r²SCAN+U predicts that orthorhombic Zn₃Fe₂O₇ (Cmc2₁, No. 36) has a C11 of 274 GPa, a C12 of 119 GPa, a C13 of 148 GPa, a C22 of 228 GPa, a C23 of 117 GPa and a C33 of 312 GPa.